According to r²SCAN, the (11-20) surface plane of BSi3Zr5 (P6_3/mcm) has a work function φ of 4.20 eV.
At the r²SCAN level, the (331) surface plane of BIr6Sc2 (Fm-3m) shows a work function φ of 4.53 eV.
At the r²SCAN level, the (001) surface plane of NbO4Sr2 (I4/mmm) shows a work function φ of 2.21 eV.
According to r²SCAN, the (2-1-13) surface of MnFe8 (R-3) has a work function φ of 4.69 eV.
At the r²SCAN level, the (20-1) surface of Th5Pd2 (C2/c) shows a work function φ of 3.40 eV.
According to r²SCAN, the (010) surface plane of GaHf2NZr (Cmcm) has a work function φ of 4.89 eV.
At the r²SCAN level, the (0001) surface plane of Ga2InNi3 (P6/mmm) (non-spin-polarized) shows a work function φ of 4.35 eV.
At the r²SCAN level, the (10-1) surface of BiSc6Se5 (C2/m) shows a work function φ of 3.06 eV.
At the r2SCAN+rVV10 level, the (20-21) surface plane of C2GaTi4 (P6_3/mmc) shows a work function φ of 3.75 eV.
At the r²SCAN level, the (103) surface plane of ErNi2P2 (I4/mmm) (non-spin-polarized) shows a work function φ of 4.06 eV.
According to r2SCAN+rVV10, the (110) surface of RbTl2Sn2 (I4/mmm) has a work function φ of 3.67 eV.
According to PBEsol, the (111) surface of Ti2NbSn (Fm-3m) has a work function φ of 4.17 eV.
At the r²SCAN level, the (100) surface plane of GaMnNi3 (Cmmm) shows a work function φ of 4.47 eV.
At the r²SCAN level, the (112) surface plane of Ge2LiPdY (I-4m2) shows a work function φ of 4.08 eV.
According to PBEsol, the (111) surface plane of orthorhombic GePd has a work function φ of 4.67 eV.
At the r²SCAN level, the (10-11) surface plane of NiAs-type PV shows a work function φ of 4.09 eV.